Computed values

| compound | symmetry | system | functional | remark | result | experiment |
|---|---|---|---|---|---|---|
| AlBNP | Pmc21 | +1.5% biaxial strain in the (100) plane | WC | - | calculated band gap Eg 0.67 eV | - |
| MnSnAl | P42/mmc | - | WC | - | magnetic moment per atom 0.52 Bohr magnetons per atom | - |
| Mg3ZnGe8 | R-3m | - | HISS | - | calculated band gap Eg 0.00 eV | - |
| Ti2SnC (titanium tin carbide) | R3m | in the Ti2GaC lattice | r²SCAN | without LO-TO splitting | highest phonon wavenumber at q = 0 (without LO–TO splitting) 672 cm⁻¹ | - |
| CuIn2AsSe2 | I-4m2 | -1.5% (001) biaxial strain | r²SCAN | - | lattice parameter a 4.148 Å; cell length c 17.85 Å; ρ_calc 5.688 g/cm³; average nearest-neighbor distance ⟨dNN⟩ 2.520 Å; minimum first-shell distance around In 2.610 Å; maximum first-shell In–neighbour separation r_max 2.628 Å | - |
| TiP-type zirconium monoarsenide | P63/mmc | +1.8% shear, axes [11-20] and [0001] | HSE06 | - | DOS within ~0.2 eV of EF 0.255 states/eV per atom | - |
| Ti2IrB2 | P4/mbm | - | HSE06 | - | DOS within ~0.2 eV of EF 0.351 states/eV per atom | - |
| K2SCl4 | I4/mmm | - | HSE06 | - | ρ_calc 1.960 g/cm³; average nearest-neighbor distance ⟨dNN⟩ 2.612 Å; lattice parameter a 7.128 Å; cell length c 8.404 Å; average of the 4 shortest interatomic distances from the S site 2.342 Å | - |
| In6P5As | P-4m2 | - | PBEsol | - | bulk modulus B 65 GPa | - |
| Ta5NbRh2 | P-4m2 | - | r²SCAN-L | - | DOS within ~0.2 eV of EF 0.517 states/eV per atom | - |
| RuAlCl6 | R-3m | - | sX-LDA | not the ground state | magnetic moment per atom 0.00 Bohr magnetons per atom | - |
| fcc aluminum | - | - | PET-OMAD-S (machine-learned potential) | - | ν (Hill average) 0.302; longitudinal sound velocity vl (polycrystalline) 6.884 km s⁻¹; polycrystalline shear wave velocity 3.668 km s⁻¹; θD from elastic constants 482.4 K | Poisson's ratio = 0.334, longitudinal speed of sound = 6220 m/s, or 6.22 km/s, transverse speed of sound = 3112 m/s (resonance acoustic spectroscopy), Debye temperature = 395 K (fcc) |
| BaSrGa | F-43m | - | r²SCAN | - | λe-ph 0.354; average distance an electron travels between collisions at 300 K 4.171 nm | - |
| SrNa2SiS3Se | Cm | - | PBEsol | - | ρ_calc 3.125 g/cm³; average nearest-neighbor distance ⟨dNN⟩ 2.413 Å; lattice parameter a 7.298 Å; unit cell dimension b 9.307 Å; cell length c 6.315 Å; angle between the a and c axes of the conventional cell 123.4 deg | - |
| InAlPSb | P2221 | - | mBEEF | - | directional harmonic mean hole mass ⟨1/mh*⟩⁻¹ 0.180 m_e | - |
| Rb2P2SO5 | Imm2 | - | r²SCAN | - | calculated lowest direct band-gap energy E_dir 4.644 eV | - |
| WSe3 | Pm-3m | - | HSE06 | - | cell volume per atom 29.3 Å³/atom | - |
| AsNO | Cc | - | HSE06 | - | calculated lowest direct band-gap energy E_dir 4.824 eV | - |
| K2ZnGeO4 | I-4 | - | r²SCAN+D3(BJ) | - | directional harmonic mean hole mass ⟨1/mh*⟩⁻¹ 2.370 m_e | - |
| TaCuGeSi | P4/nmm | on the lattice of HfCuGeSi | r²SCAN+SOC | - | DOS within ~0.2 eV of EF 0.228 states/eV per atom | - |
| L12 Pt3Sn | Pm-3m | +1% (001) biaxial strain | WC | - | DOS within ~0.2 eV of EF 0.308 states/eV per atom; Fermi velocity averaged over the Fermi surface 3.103 10⁵ m/s | - |
| Rb2KIrCl6 | I4/m | - | PET-MAD-S 1.6 (machine-learned potential) | doubtful: the cell is unstable against strain in DFT | modulus of rigidity (Hill average) 5.32 GPa; Young's modulus (Voigt–Reuss–Hill average) 14.81 GPa; elastic stiffness c11 34.55 GPa; elastic stiffness c12 19.75 GPa; elastic stiffness c13 12.64 GPa; elastic stiffness c33 47.74 GPa | - |
| NiAuPb2 | P-3m1 | -3.6% biaxial strain in the (10-10) plane, other dimensions held | PBEsol | without LO-TO splitting | highest phonon wavenumber at q = 0 (without LO–TO splitting) 256 cm⁻¹ | - |
| Mg3Cd2Se5 | I-4m2 | - | HSE06 | - | calculated lowest direct band-gap energy E_dir 2.462 eV | - |